First-principles data

r2SCAN+rVV10 predicts that a neutral Pt-on-Sc antisite (14-fold site) in Sc4Pt2PdAg (R-3m) (32-atom cell, from the pure elements) has a defect formation energy of 0.31 eV.